Calculated properties

monoclinic ordered PbS$_{0.625}$Se$_{0.125}$Te$_{0.25}$ (P2/m), +4.5% uniaxial strain along [001], other dimensions held by HSE => average nearest-neighbor distance ⟨d$_{NN}$⟩ 3.046 Å, shortest S–X distance (X in the first shell) 2.995 Å, longest center-to-vertex distance in the S coordination polyhedron 3.142 Å
Al3Pd2U (P6/mmm) by GGA-PBEsol (remark: not the ground state) => density of states N(E) averaged over approximately E$_F$ ± 0.2 eV 1.429 states/eV per atom, spin polarization near the Fermi level 70.57 %, maximum spin magnetic moment on a single atom 1.969 μ_B [measured: ordered moment = 0.85 μB (hexagonal, for U)]
hexagonal Y$_3$RhAgPdGa$_3$ (P$\bar{6}$), -0.75% uniaxial strain along [11-20] by WC => density of states N(E) averaged over approximately E$_F$ ± 0.2 eV 0.812 states/eV per atom
monoclinic K$_2$AuAgTe$_2$ (C2/m) by HSE => calculated minimum vertical band gap 2.074 eV, median photon energy hν for optical transitions 4.663 eV
rhombohedral ordered MoSe$_{1.5}$Te$_{0.5}$ (R3m) by HSE => conduction-band effective mass 0.64 m0
orthorhombic SrSc$_2$S$_3$O (Cmc2$_1$), +2.25% biaxial strain in the (001) plane by HSE => calculated VBM–CBM gap 2.24 eV
C2N2 (Pbca), at 1 GPa by HSE06+D3 => longest center-to-vertex distance in the N coordination polyhedron 1.152 Å, ΔV/V -10.54 %
monoclinic C$_{10}$H$_2$Cl$_2$O$_2$S$_2$ (P2$_1$/c), at 8 GPa by vdW-DF-cx => calculated VBM–CBM gap 0.19 eV